Task: estimate the r2SCAN result for La2Au(112) surface (space group Pnma, No. 62).
Answer: vacuum work function 3.01 eV

Q: What does r2SCAN give for the (114) surface of Nb4W5 (space group I4/mmm)?
A: The vacuum work function is 4.09 eV.

Q: What does r2SCAN give for Sc5Si6(151) surface (space group Cmmm, No. 65)?
A: The vacuum work function is 4.06 eV.

Task: estimate the r2SCAN+rVV10 result for Sr3CuGe2(001) surface (space group Pnma, No. 62).
Answer: vacuum work function 2.96 eV

Q: What does r2SCAN give for Hf2Ni7(021) surface (space group C2/m, No. 12) (no spin)?
A: The vacuum work function is 4.33 eV.

Task: estimate the r2SCAN result for Hf3NiGe3(113) surface (space group C2/m, No. 12) (no spin).
Answer: vacuum work function 4.45 eV

Q: What does r2SCAN give for a (10-10) slab of scandium monosulfide (ScS) (space group P6_3/mmc, No. 194)?
A: The vacuum work function is 3.60 eV.

Q: What does r2SCAN give for Co3CuAl4(104) surface (space group P4/mmm, No. 123)?
A: The vacuum work function is 4.84 eV.

Q: What does r2SCAN give for the (10-10) surface of Nb4AlC3 (space group P63/mmc)?
A: The vacuum work function is 3.88 eV.

Task: estimate the r2SCAN result for Y2InGe2(110) surface (space group P4/mbm, No. 127).
Answer: vacuum work function 3.53 eV

Q: What does r2SCAN give for NdMg2Ga4(015) surface (space group Immm, No. 71)?
A: The vacuum work function is 3.87 eV.

Q: What does r2SCAN give for Zr3Ag4(110) surface (space group I4/mmm, No. 139)?
A: The vacuum work function is 4.16 eV.

Task: estimate the r2SCAN result for MnCo3Ge2(10-12) surface (space group P-3m1, No. 164).
Answer: vacuum work function 4.46 eV

Q: What does r2SCAN give for Hf6CO(0001) surface (space group P-31c, No. 163)?
A: The vacuum work function is 4.25 eV.

Q: What does r2SCAN+rVV10 give for Lu2GeTe(10-14) surface (space group R-3m, No. 166)?
A: The vacuum work function is 4.05 eV.

Task: estimate the r2SCAN result for Mo2AlC MAX phase(10-10) surface (space group P6_3/mmc, No. 194).
Answer: vacuum work function 4.24 eV

Q: What does r2SCAN give for Mg2MnPd6(201) surface (space group P4_2/mnm, No. 136)?
A: The vacuum work function is 4.31 eV.

Q: What does r2SCAN give for Pt3B(11-20) surface (space group P6/mmm, No. 191)?
A: The vacuum work function is 5.40 eV.

Task: estimate the r2SCAN+rVV10 result for La3PtSn(201) surface (space group Pnma, No. 62).
Answer: vacuum work function 3.00 eV

Q: What does r2SCAN give for Nd3Ir(021) surface (space group Pnma, No. 62)?
A: The vacuum work function is 2.96 eV.

Q: What does r2SCAN give for the (312) surface of Nb6IrAu (space group Pm-3)?
A: The vacuum work function is 3.92 eV.

Task: estimate the r2SCAN result for ordered Hf0.25Ti0.75(20-21) surface (space group P6_3/mmc, No. 194).
Answer: vacuum work function 3.94 eV

Q: What does r2SCAN give for Zr5NiGe3(0001) surface (space group P6_3/mcm, No. 193) (no spin)?
A: The vacuum work function is 3.32 eV.

Task: estimate the r2SCAN result for Mn5FeCo6(110) surface (space group Cmmm, No. 65).
Answer: vacuum work function 4.02 eV